DFT results

DFT-r2SCAN run on F at the asymmetric 60° grain boundary (-9 3 4)/(-5 -1 20) in C11b MoSi2, lowest-energy structure located, 3.32 solutes per nm² (remark: not checked against measurements; the solute changed the boundary's structure; a lower structure may exist) finished: avg. per-solute segregation energy (ref. ground-state site in bulk MoSi2, negative = attractive) = -4.63 eV